[rev-vdW-DF2] ScGe2SbTe5 (P3m1, No. 156), +3% (0001) biaxial strain: elastic strain energy = 12.86 meV/atom, mean in-plane stress σ∥ (positive = tensile) = 2.236 GPa